First-principles data

When AuNiY (P2_1/c) is calculated with r2SCAN, the shortest interatomic distance d_min is 2.312 Å.
We ran LDA on the (010) surface of La2AlSi (Pmc21) (12.1 Å film) and found that its workfunction is 3.37 eV.